Simulation summary

* orthorhombic CuYBaS3 in Cmcm, No. 63: r2SCAN bulk modulus B 58 GPa
* rhombohedral CsGeI3 in R3m, No. 160: r2SCAN+rVV10 bulk modulus B 14 GPa
* C8H10Mn3N8O10 in P21/c: r2SCAN+rVV10 bulk modulus B 33 GPa
* tetragonal Zn4PtRh3 in P4/mmm, No. 123: r2SCAN bulk modulus B 198 GPa
* monoclinic Ga4Cu2Zr3 in C2/m, No. 12: r2SCAN bulk modulus B 127 GPa
* Y2Ir3Ge in P63/mmc: r2SCAN bulk modulus B 180 GPa
* cubic Mn2CuTe4 in Fd-3m, No. 227: r2SCAN+rVV10 bulk modulus B 58 GPa
* cubic ordered Mg0.75Zn0.25Se in P-43m, No. 215: r2SCAN+rVV10 bulk modulus B 54 GPa
* Ni2SnSe3 in P-3m1: r2SCAN bulk modulus B 61 GPa
* rhombohedral CoAgS2 in R-3m, No. 166: r2SCAN bulk modulus B 100 GPa
* DyNi4B in P6/mmm: r2SCAN bulk modulus B 177 GPa
* tetragonal SnAg2LaSi in I4mm, No. 107: r2SCAN bulk modulus B 84 GPa
* orthorhombic AuLaOSe in Cmme, No. 67: r2SCAN bulk modulus B 78 GPa
* Ba3GaAlSn2 in Imm2: r2SCAN bulk modulus B 34 GPa
* MoNi4Pd in F-43m: r2SCAN bulk modulus B 241 GPa
* monoclinic BaN in C2/m, No. 12: r2SCAN+rVV10 bulk modulus B 31 GPa
* monoclinic InAg2LaF8 in P2/m, No. 10: r2SCAN bulk modulus B 72 GPa
* Ba2YMnS5 in Cmc21: r2SCAN+rVV10 bulk modulus B 45 GPa
* monoclinic ordered AuTe0.5S0.5 in Cm, No. 8: r2SCAN+rVV10 bulk modulus B 31 GPa
* tetragonal CuPt6Pd in P4/mmm, No. 123: r2SCAN bulk modulus B 249 GPa
* tetragonal RuFeLaP2 in I-4m2, No. 119: r2SCAN bulk modulus B 104 GPa
* Y3ZnS2 in Immm: r2SCAN bulk modulus B 80 GPa
* Ca2YBiO6 in R3: r2SCAN bulk modulus B 128 GPa
* Sr2CuAl7 in P-4m2: r2SCAN bulk modulus B 61 GPa
* tetragonal AlCd2LiTe4 in I-4, No. 82: r2SCAN+rVV10 bulk modulus B 37 GPa
* tetragonal Zn5Hf4Sc in P4/mmm, No. 123: r2SCAN bulk modulus B 115 GPa
* trigonal Zn2Au2MgSc in P-3m1, No. 164: r2SCAN bulk modulus B 96 GPa
* orthorhombic PtNi2 in Cmcm, No. 63: r2SCAN bulk modulus B 229 GPa
* beta-SiC: r2SCAN bulk modulus B 227 GPa; vs experimental value: bulk modulus 210 GPa (cubic, 293 K, polycrystal average from single-crystal data)
* trigonal CuNi3Sr2Si2 in P3m1, No. 156: r2SCAN bulk modulus B 83 GPa
* C6H4Ag2N8 in Pna21: r2SCAN+rVV10 bulk modulus B 29 GPa
* monoclinic GaLaSe3 in C2/m, No. 12: r2SCAN+rVV10 bulk modulus B 55 GPa